BaMgBe₂B₂O₆F₂ (P3̄c1) | r²SCAN | magnitude of e²qQ/h at the O site: 3.81 MHz | highest-frequency O NQR line: 1.04 MHz | fluorine electric field gradient (Vzz): 4.72 ×10²¹ V/m² | quadrupole asymmetry parameter for fluorine: 0.00
ZnMnGa4S8 (P-4) | r²SCAN | magnitude of e²qQ/h at the Mn site: 9.90 MHz | highest-frequency Mn NQR line: 2.97 MHz